crystal & symmetry & case & method & remark & result \\
\hline
EtOH adsorbed on Si(111), with one OH on each top Si atom & - & molecular adsorption, coverage 0.87 nm⁻² & r2SCAN+rVV10 & an idealized termination & net Bader charge of the adsorbate 0.03 e; adsorbate-induced shift of the vacuum level -0.31 eV \\
H₂O(a) → OH(a) + H(a) on Ru(0001) precovered with 1.3 1,5-COD/nm² & - & 1.59 nm² cell, cod: 1,5-cyclooctadiene & rev-vdW-DF2 & this method missed its lab check on clean surfaces' barriers & energy barrier for the surface reaction from the adsorbed initial state 0.64 eV; Ea,rev (from separately adsorbed products) 1.14 eV \\
zircon-type hafnium orthosilicate & - & (Si(Hf)–Hᵢ) defect complex, charge 0, spin 1/2, about C1 symmetry, nucleus: Hf with 8 O at 2.07 to 2.27 Å, 6.97 Å from the atom with the most spin & DD-PBE0 on HSE06 geometries & this charge is never the stable one & net unpaired spin inside the atomic Voronoi polyhedron 0.001 electrons \\
aluminum nitride & - & (Hf(Al)–O(N)) defect complex, charge state -1, total spin 1/2, point group approx. Cs & DD-PBE0 on HSE06 geometries & - & total spin population on the Al atoms 0.32 electrons; total spin population on the Hf atoms 0.41 electrons; total spin population on the N atoms 0.25 electrons; total spin population on the O atoms 0.02 electrons \\
monoclinic ZrO2 & P21/c & Mg on Zr's site next to Ta on Zr's site, charge -2, spin 1/2, about C1 symmetry, nucleus: Zr with 7 O at 2.06 to 2.28 Å, 3.45 Å from the atom with the most spin & hybrid DFT (HSE06) & - & net unpaired spin inside the atomic Voronoi polyhedron 0.012 electrons; spin-up minus spin-down s occupation in the atom's PAW sphere 0.003 electrons; d-orbital spin population in the atom's PAW sphere 0.009 electrons \\
amorphous oxide with a metal composition of In:Ga:Zn = 2:3:1 & - & In atom (neighbours O at 2.08, 2.10 and 2.11 Å; H at 1.77 and 2.19 Å; nearest metal Ga at 3.19 Å; 1.77 Å from the defect) at an O vacancy holding two H (charge 0; as two H on metals; the missing O was bonded to 1 In and 2 Ga; nearest metals In at 1.9 Å, Ga at 2.0 Å, Ga at 2.5 Å, Ga at 3.2 Å and Ga at 3.6 Å) & DFT (r2SCAN) & not checked against measurements; a learned potential made the glass; includes a lasting rearrangement of the glass; with the core hole its sign may differ & initial-state In 1s core-level binding energy shift relative to the In average in the defect-free film 0.28 eV; ΔEB(In 1s, initial state) with respect to the same site in the defect-free cell 0.36 eV \\
α-cristobalite SiO2(101) with 4.9 single silanols per nm² & - & band of the bend of CH bonded to two C and Ru (mixed with the wag of CH2 bonded to two C; the 2nd highest in wavenumber of 8 such; one mode per cell) at the reacting site after the step Ru(chd)(CO)3 → Ru(chd)(CO)2* + CO (chd = 1,3-cyclohexadiene), 1.6 nm² cell & r2SCAN+rVV10 & not checked against measurements; the product may have lower forms & out-of-plane IR intensity per cell 1.3 km/mol \\
the reaction MoCp2Cl2* → MoCp2Cl* + Cl* on Mo(110) precovered with 5.7 CH3 per nm² & - & 1.75 nm² cell & r2SCAN+rVV10//rev-vdW-DF2 & the same calculation in rev-vdW-DF2 missed its lab check on clean surfaces' barriers; an adsorbed state may be short-lived & energy barrier for the surface reaction from the adsorbed initial state 0.53 eV \\
monolayer of Ga₂SSe₂ adopting the α-In₂Se₃ structure, layer sequence Se–Ga–Se–Ga–S from top to bottom & - & reversed polarity (4-fold metal at top), cell clamped to the polar one (4-fold metal at bottom) & PBEsol with spin-orbit coupling & not checked against measurements & Γ-point valence band edge referenced to the upper vacuum level -4.721 eV; vacuum-aligned CBM at the Gamma point (top-side vacuum reference) -3.600 eV \\
bare β-Ga2O3(010) & - & ordered monolayer of the alcohol C18H38O (R-OH → RO* + H*, R = octadecyl, H* on a surface anion), 2.91 molecules per nm², 2 per cell & rev-vdW-DF2 & this kind of calculation missed its lab check & ML thickness (top atom of uncoated substrate to top atom of film, leaving out H) 13.7 Å \\
amorphous InGaZnO₄ quenched at 3 K/ps & - & Ga atom (with a share of the trapped electrons; neighbours O at 1.88, 1.93 and 1.94 Å; nearest metal Zn at 2.40 Å; 1.53 Å from the defect) at an O vacancy with one H 3.6 Å away (charge -1; as H on metal; the missing O was bonded to 2 In and 1 Zn; the metals nearest to the vacant site are Zn at 1.4 Å, Ga at 1.5 Å, In at 2.4 Å, Zn at 2.9 Å and Zn at 3.5 Å) & HSE06 on r2SCAN geometries & such values missed their lab check; a learned potential made the glass; metals trap two of the electrons, and in HSE06 such forms are almost never as stable as charge +1 & ⁷¹Ga quadrupole coupling constant (C_Q) -32.3 MHz; electric-field-gradient (EFG) asymmetry η 0.44 \\
gaseous ZrCl2Br2 & - & name: dibromodichlorozirconium & binary-encounter-Bethe (BEB) theory on G0W0 levels//ωB97X-D3(BJ) & not checked against measurements & total ionization cross section at an incident electron energy of 100 eV 18.0 Å²; total ionization cross section at an incident electron energy of 200 eV 13.7 Å²; total ionization cross section at an incident electron energy of 500 eV 7.79 Å²; total ionization cross section at an incident electron energy of 1000 eV 4.66 Å² \\
gallium(III) nitride & - & (B(Ga)–Li(Ga)) defect complex, charge -1, C1 symmetry, local vibrational mode: the 5th highest of 9, in a phonon gap & DFT (r2SCAN) & its lab check passed, but had no case like this & harmonic wavenumber ν̃ 446 cm⁻¹; ω_harm (defect B: ¹¹B → ¹⁰B) 450 cm⁻¹ \\
initially bare 4H-SiC(11-20), after adsorbing 3.7 I per nm² & - & 1.07 nm² cell & r2SCAN+rVV10 & - & mean atoms-in-molecules (AIM) charge by Bader partitioning for added I with C coordination number 1 0.11 e; d_I-C (avg.), added I bound to 1 C 2.162 Å \\
amorphous InZnO_x (In/Zn = 2/1) & - & O atom (bonded to 3 In and 1 Zn; 2.88 Å from the defect) at interstitial H (charge +1; as a hydroxyl; nearest metals Zn at 2.4 Å, In at 2.5 Å, In at 2.6 Å, In at 2.7 Å and Zn at 2.8 Å) & LAK on r2SCAN geometries & such values missed their lab check; a learned potential made the glass & ¹⁷O QCC (C_Q) 2.13 MHz \\
tetragonal iridium dioxide & P4₂/mnm, no. 136 & Re(Ir) & PBEsol on r2SCAN geometries & not checked against measurements & defect formation energy of dissolved Re, chemical potentials fixed by bulk Re and bulk Ir -1.62 eV \\
bare CoSi2(111), ending in a Si-Co-Si trilayer & - & F atom (bonded to Si of the surface; one of 3 alike) of reacted ClF3 (split into Cl (on Si) and 3 × F (on Si)), coverage 0.91 per nm² & PBEsol ΔSCF on r2SCAN+rVV10 geometries & not checked against measurements; other products may be lower & ΔEB(F 1s) + Φ(adsorbate-free surface), relative to the average over 3 F bonded to Cl in gaseous ClF₃ -2.91 eV \\
1T-HfS2 & P-3m1 & interstitial Ru & DD-RSH-CAM & - & shortest Ru–S bond length, q = +2 2.45 Å; shortest Ru–S bond length, q = 0 2.33 Å; shortest Ru–S bond length, q = -1 2.31 Å \\
ferroelectric orthorhombic hafnium dioxide & - & Oᵢ, charge 0, at a 3-fold site of O, C1 symmetry, local vibrational mode: the only one, mainly a stretch of O-O & DFT (r2SCAN) & its lab check passed, but had no case like this & harmonic wavenumber ν̃ 946 cm⁻¹; harmonic LVM frequency with the defect's ¹⁶O replaced by ¹⁸O 918 cm⁻¹; harmonic vibrational frequency with one ¹⁶O atom 1.45 Å from the defect's O replaced by ¹⁸O 923 cm⁻¹ \\
amorphous In-Ga-Zn oxide (In:Ga:Zn = 3:2:1) & - & O atom (neighbours Ga at 1.84 Å (which has 4 O), In at 2.12 Å (5 O), In at 2.21 Å (6 O); 2.47 Å from the defect) at an O vacancy (charge 0; the missing O was bonded to 2 In and 2 Ga; nearest metals Ga at 1.7 Å, Ga at 1.8 Å, In at 2.0 Å, In at 2.4 Å and In at 3.5 Å) & HSE06 on r2SCAN geometries & such values missed their lab check; a learned potential made the glass; includes a lasting rearrangement of the glass & ¹⁷O QCC (C_Q) 4.42 MHz; electric-field-gradient (EFG) asymmetry η 0.13 \\
bare hexagonal La2O3(0001) & - & band of the symmetric Si-C stretch of CH3 bonded to Si (one mode per cell) at the reacting site after the step SiMe3(NMe2) → SiMe3* + NMe2*, 1.2 nm² cell & DFT (PBEsol) & not checked against measurements; the product may have lower forms; rough, from few k-points & IR intensity per cell summed over both in-plane directions 0.0 km/mol \\
CH₃O on Rh(100) & - & 1.16 nm² surface supercell & optB88-vdW//rev-vdW-DF2 & - & adlayer formation energy per adsorbate at 8.6 nm⁻², from CH₄(g), H₂O(g) and H₂(g) 0.82 eV; adlayer formation energy per adsorbate at 10.3 nm⁻², from CH₄(g), H₂O(g) and H₂(g) 1.07 eV \\
an interstitial O2 molecule in amorphous In-Ga-Zn oxide (In:Ga:Zn = 2:1:3) & - & at a site beside a void where it rests at charge 0 as a triplet O2 molecule, with O bonded to no metal, and O bonded to Zn at 2.39 Å, Fermi level at the conduction band minimum, against O2 gas & hybrid DFT (HSE06) & a learned potential made the glass; not checked against measurements, and a related check on crystals missed; without dispersion; one site in one model; includes a lasting rearrangement of the glass & ΔEf (charge 0) 1.62 eV; ΔEf (charge -1) 0.83 eV \\
adsorbate-free cubic-phase TaN(100) with structural distortion & - & N atom (bonded to 2 C and Sn; N-C 1.43 to 1.44 Å, N-Sn 2.13 Å) of intact adsorbed Sn(NMe2)4, at a coverage of 0.65/nm² & r2SCAN on r2SCAN+rVV10 geometries & the thin slab distorts; the surface is metastable, as it has a lower form; at best metastable, as a reacted form is lower & Q_Bader of N (ground state) -1.24 e; Bader charge on core-ionised N, counting the hole's positive charge -1.19 e; increase in the adsorbate's Bader electron population with the core hole (an overestimate of the charge transfer) 0.73 \\
aqueous [Pd(C2H3O2)(OH)(H2O)2] & - & square planar, singlet, ligand bound by 1 carboxyl O; ligand, in any protonation state: acetate & ωB97M-V/SMD//B3LYP-D4 with no outer waters & - & Pd–O(carboxyl) Wiberg bond index 0.37; Pd–hydroxido Wiberg BO 0.54; lowest Pd–OH2 Wiberg bond index 0.25; max Wiberg BO for Pd–aqua bonds 0.26 \\
silicon nitride & - & N PKA, β-Si₃N₄-type, C3-axis site, 3 Si neighbours, 182-atom cell, 0 K, knock-on aimed about 3° off one bond, toward its partner, 3° from the nearest bonded-neighbour direction, 87° to the c axis, miss distance 0.1 Å to the Si atom 1.7 Å ahead, single run at 51.4 eV recoil energy & r2SCAN molecular dynamics & may depend on what counts as a vacant site & final number of nitrogen vacancies (V_N) 0.00; final number of silicon vacancies (V_Si) 0.00 \\
ZrN & Fm-3m & Cr on Zr's site, rich limits set by the pure elements or spontaneous vacancies, ignoring other compounds & PBEsol on r2SCAN geometries & not checked against measurements & Cr impurity formation energy in the Zr-rich limit, referenced to bulk Cr 3.16 eV; Cr impurity formation energy in the N-rich limit, referenced to bulk Cr 0.19 eV \\
TiSi & Pnma & Li on Ti's site & RPBE on r2SCAN geometries & not checked against measurements & defect formation energy of dissolved Li, chemical potentials fixed by bulk Li and bulk Ti 1.92 eV \\
alpha-Al2O3 & R-3c & Hf on Al's site next to a vacancy of O, charge 0, spin 1/2, about C1 symmetry, nucleus: O with 4 Al at 1.84 to 1.98 Å, 3.15 Å from the atom with the most spin & hybrid DFT (HSE06) & - & Fermi contact hyperfine coupling a_iso of ¹⁷O -23.6 MHz; ¹⁷O anisotropic HFCC A_aniso (A∥ = A_iso + 2A_aniso) -3.40 MHz; nuclear quadrupole coupling constant of ¹⁷O 2.13 MHz; EFG asymmetry (Vxx − Vyy)/Vzz 0.61; net unpaired spin inside the atomic Voronoi polyhedron 0.029 electrons; spin-up minus spin-down s occupation in the atom's PAW sphere 0.003 electrons \\
zinc(II) oxide & - & (N(O)–V(Zn)) defect complex, total magnetic moment 0 μB for q = +3 and 1 μB for q = +2, metastable configuration at q = +2 & DD-r2SCAN & it has rearranged away from the named sites; the same atoms are lower as another defect; one charge is never the lowest (negative U); such values missed their lab check & vertical optical transition energy for electron ionization at q = +2 3.19 eV; classical (Franck-Condon) emission energy for radiative hole capture at charge +2 0.16 eV \\
reaction Si₃H₈* → SiH₃SiHSiH₃* + H* on Ni-terminated δ-Ni₂Si(100) (axes b < a < c) precovered with 5.7 CO per nm² & - & 1.05 nm² surface supercell & r2SCAN+rVV10//rev-vdW-DF2 & the same calculation in rev-vdW-DF2 missed its lab check on clean surfaces' barriers; the layer rearranges into a higher form than its reference, and a lower one may exist; an adsorbate has partly split & Ea,rev (from separately adsorbed products) 1.18 eV \\
2×1-reconstructed clean Ge(001) & - & reaction PCl3(g) → PCl2* + Cl* (dissociative adsorption; the two halves go to facing atoms of two dimer rows) at whichever two nearby dimer atoms give the lowest path (bare Ge and bare Ge), surface cell area 2.56 nm² & r2SCAN+rVV10 & this method missed its lab check on barriers; no saddle was found; the barrier from the intact adsorbed state is unknown & E_act, measured from the start of the reaction coordinate 0.00 eV \\